GeSnO2 [No. 99] was studied in HSE06@PBE, where its computed smallest direct gap equals 2.602 eV.
Within PBE+D3(BJ), AuInAsBr [No. 156] is found to have a density of 6.418 g/cm³, a mean distance to the nearest neighbour of 2.645 Å, a lattice constant a of 4.345 Å, a lattice constant c of 7.382 Å and a mean distance from the Br site to its 3 nearest neighbours of 2.913 Å.
Within PBEsol, PbGeSiN4 [No. 6] is found to have a volume of 12.8 Å³/atom.
Within HSE06+D3(BJ), ZnTe (zinc telluride) is found to have a computed band gap of 2.28 eV. In the lab, it shows a band gap of 2.26 eV (cubic, 300 K).
InGaAlSb3 [Cm] (Cm order with 57% unlike pairs) was studied in r2SCAN, where its formation energy equals -0.23 eV/atom.
Ga2Al2SnO8 [No. 12] was studied in SevenNet-0 (machine-learned potential), where its formation energy equals -2.28 eV/atom.
Within PET-MAD-S 1.6 (machine-learned potential), an atomically thin sheet of Bi2S3 (bismuth sulphide) (-2% in-plane biaxial strain) is found to have an energy relative to the unstrained cell of 5.975 meV/atom and a mean in-plane stress, positive in tension of -1.745 N/m.
Within PBE0@PBE, B8N7As [No. 42] is found to have a computed band gap of 3.25 eV.
Within CHGNet 0.3.0 (machine-learned potential), ZrSi3O8 [Fmm2] (+3% biaxial strain in the (100) plane) is found to have an energy relative to the unstrained cell of 14.25 meV/atom and a mean in-plane stress, positive in tension of 3.645 GPa.
Within HSE06@PBE, GeF2 (germanium(II) fluoride) [No. 19] (+4.5% [001] uniaxial strain, lateral dimensions fixed) is found to have a computed band gap of 5.17 eV.
Within rSCAN, FeSb (iron monoantimonide) [No. 63] (under biaxial strain of +1% in the (001) plane) is found to have a net magnetic moment of 0.00 μB/atom.
h-BN [P63/mmc] was studied in HSE06@PBE, where its computed band gap equals 4.84 eV. In experiments on it, the band gap is 6.0 eV (hexagonal).
La2YScO6 [No. 38] (P = 10 GPa) was studied in LDA (remark: doubtful), where its hole mass (harmonic mean over directions) equals 1.176 m_e.
RbLiTa2O6 [No. 146] (at the lattice parameters of KLiTa2O6) was studied in PBEsol, where its computed band gap equals 2.78 eV.
Within rev-vdW-DF2, PbZnS2 [No. 187] (P = 1 GPa) is found to have a volume of 26.8 Å³/atom.
Within r2SCAN, SnSi5C6 [No. 156] (under biaxial strain of -0.75% in the (10-10) plane) is found to have a computed band gap of 1.16 eV.
An atomically thin sheet of VTe2 (vanadium(IV) telluride) was studied in r2SCAN (remark: doubtful), where its work function equals 4.62 eV.
Zn2PI [P3m1] was studied in WC, where its computed band gap equals 0.68 eV.
Within PBEsol, CrN (chromium(III) nitride) [No. 139] (under biaxial strain of +1.2% in the (100) plane) is found to have a lattice constant c of 4.108 Å, a density of 6.393 g/cm³, a mean distance to the nearest neighbour of 2.043 Å, a shortest distance from N to its first shell of neighbours of 2.043 Å, a longest distance from N to its first shell of neighbours of 2.054 Å and a strain normal to the (100) plane of -0.835 %. Measurements on unstrained CrN (B1, Fm-3m) find a density of 6.1 g/cm³ (X-ray density).
AgInSn [Cm] was studied in PBEsol, where its volume equals 24.3 Å³/atom.
Within r2SCAN, In4As3Sb [Cm] is found to have a volume of 30.1 Å³/atom.
Within PBEsol, Mg2SSe [No. 156] ([0001] axis strained uniaxially by -1%) is found to have a lowest optical phonon at the zone centre (negative if imaginary) of 69.88 cm⁻¹ and a mean electronic relative permittivity of 4.438.
BaMg2Bi2 [P-3m1] was studied in PBEsol, where its shear modulus (Hill average) equals 22.49 GPa, its Young's modulus (Hill average) equals 55.69 GPa, its elastic constant C11 equals 66.62 GPa, its elastic constant C12 equals 21.09 GPa and its elastic constant C13 equals 21.04 GPa.
Within PBEsol, Mg3SeTe2 [No. 119] is found to have a static dielectric constant of 7.8.
An atomically thin sheet of GeSSe (at the lattice parameters of SnSSe) was studied in HSE06 (remark: doubtful), where its ionization energy equals 7.25 eV.
MnCu2 [No. 62] was studied in PBE, where its computed band gap equals 0.00 eV.
Within PBE, GeSb2Te4 (GST-124) [No. 119] (remark: doubtful: it includes the strain energy of another functional's geometry) is found to have a formation energy of 0.01 eV/atom. As measured, GeSb2Te4 (phase not stated) has a formation enthalpy of -0.136 eV/atom.
K2CuBiI6 [No. 225] was studied in MACE-MPA-0+D3(BJ) (machine-learned potential), where its volume equals 39.9 Å³/atom.
Within PET-MAD-S 1.6 (machine-learned potential), defect pyrochlore CsW2O6 (under biaxial strain of -4.5% in the (001) plane) is found to have an energy relative to the unstrained cell of 49.58 meV/atom and a mean in-plane stress, positive in tension of -12.88 GPa.
HfWZr2Si4 [Pm] was studied in LDA, where its formation energy equals -0.72 eV/atom.
NiCoIn [No. 194] was studied in PW91, where its net magnetic moment equals 0.32 μB/atom.
In5AlN6 [No. 157] was studied in vdW-DF-cx (remark: doubtful: the gap is so narrow that the bands may be inverted), where its mean electron effective mass equals 0.04 m_e.